First-principles data

1. cubic Ag₂SeBr₆ in Fm-3m: DFT-r2SCAN directionally averaged hole effective mass (harmonic mean) 0.998 m_e
2. tetragonal CuAl₂ in P4/mmm: PBE+D3(BJ) (remark: doubtful: it includes the strain energy of another functional's geometry) total energy with respect to the I4/mcm structure 169.1 meV/atom
3. In4GaPSb4 in Cm: PET-MAD-S 1.6+D3(BJ) (machine-learned potential) min. optical phonon freq. at Γ (imag. as negative) 40.08 cm⁻¹
4. trigonal AlB₅N₃P₃ in P3m1: rev-vdW-DF2 lattice constant a 2.968 Å, unit-cell parameter c 17.28 Å, density ρ 2.722 g/cc, mean nearest-neighbor separation 1.777 Å
5. 2H-aluminum monophosphide, +3% uniaxial strain along [1-100], other dimensions held: GW (G0W0 from PBE) theoretical lowest direct bandgap 2.914 eV; vs lab value: unstrained AlP (F-43m): smallest direct gap 3.56 eV (300 K)
6. SnGeSe2 in R-3m, -0.5% biaxial strain in the (0001) plane: DFT-PBE theoretical electronic band gap 0.00 eV
7. B4N3P in P-6m2: WC (remark: doubtful: the gap is so narrow that the bands may be inverted) directionally averaged hole effective mass (harmonic mean) 0.062 m_e
8. hexagonal NbSeTe in P-6m2, +2.25% shear strain between [11-20] and [0001]: PBE+D3(BJ) density of states within about 0.2 eV of the Fermi energy 1.067 states/eV per atom, strain energy per atom 0.378 meV/atom, shear stress τ 0.241 GPa
9. TaNbS3Se in P3m1, +1.6% biaxial strain in the (0001) plane: optB88-vdW density of states within about 0.2 eV of the Fermi energy 0.876 states/eV per atom
10. cubic Cu₂Ru in Fm-3m, on the lattice of CoCu2: DFT-PBE (remark: doubtful) density of states within about 0.2 eV of the Fermi energy 0.649 states/eV per atom, degree of spin polarisation around E_F -34.15 %
11. orthorhombic Al₄AsSb₃ in Amm2: PET-MAD-S 1.6 (machine-learned potential) volume per atom 27.8 Å³/atom
12. orthorhombic Cd₂Mg₃O₅ in Immm: DFT-PBEsol directionally averaged hole effective mass (harmonic mean) 1.504 m_e
13. Ag4AsF in R-3m, at 10 GPa: DFT-PBEsol lattice constant a 4.616 Å, unit-cell parameter c 14.90 Å, density ρ 9.515 g/cc, mean nearest-neighbor separation 2.401 Å, smallest first-neighbour distance of arsenic 2.559 Å, distance from As to its farthest first-shell neighbor 2.676 Å
14. orthorhombic B₃NP₂ in Imm2, +3% biaxial strain in the (100) plane, other dimensions held: DFT-PBEsol min. optical phonon freq. at Γ (imag. as negative) 291.5 cm⁻¹
15. rhombohedral thallium bismuth disulfide in R-3m, at 1 GPa: HSE06@PBE theoretical lowest direct bandgap 0.787 eV; vs lab value: TlBiS2 (R-3m) at ambient pressure: band gap 0.4 eV
16. tetragonal GaIn₃S₄ in I-42m: DFT-r2SCAN heat of formation -0.63 eV atom⁻¹
17. tetragonal Zn₅V₄ in I4/mmm, -0.8% biaxial strain in the (001) plane: DFT-PBEsol lattice strain Δd/d_0 of the (001) planes 1.127 %
18. tetragonal MoLa₂SbTe₂ in P-4m2: DFT-PBE heat of formation -0.61 eV atom⁻¹
19. LiNi2Tl in P63/mmc: SevenNet-l3i5 (machine-learned potential) min. optical phonon freq. at Γ (imag. as negative) 50.41 cm⁻¹
20. Pb2ZrTiO6 in Amm2: PBE+U directionally averaged hole effective mass (harmonic mean) 0.553 m_e
21. monoclinic AgAu₃Pd₄ in C2/m: DFT-PBE lattice constant a 12.50 Å, b lattice parameter 2.854 Å, unit-cell parameter c 9.443 Å, density ρ 14.11 g/cc, mean nearest-neighbor separation 2.847 Å, conventional-cell β 128.2 degrees
22. hexagonal Zn₂Na in P6/mmm, at 4 GPa: PW91 theoretical electronic band gap 0.00 eV
23. rhombohedral AgLiBrI in R3m: PBE+D3(BJ) heat of formation -1.05 eV atom⁻¹
24. hexagonal TiSiC₂ in P6₃mc: GW (G0W0 from PBE) theoretical electronic band gap 1.66 eV